First-principles data

1. MnFeCo3Ni3 (Pmmm, orthorhombic), Cu dopant on a Mn site, 1 in 4: PET-OMat-S (machine-learned potential) substitution energy E_sub 0.51 eV
2. stannite CZTSe, W dopant on a Sn site, 1 in 4: PET-OMat-S (machine-learned potential) substitution energy E_sub 2.01 eV
3. MAX-phase Ti2GaC, W dopant on a Ti site, 1 in 16: r2SCAN-L (remark: doubtful: it includes the strain energy of another functional's geometry) substitution energy E_sub 0.92 eV
4. LiSr2SiO4F (P21/m, monoclinic), Sn dopant on a Si site, 1 in 4: PBEsol substitution energy E_sub 6.05 eV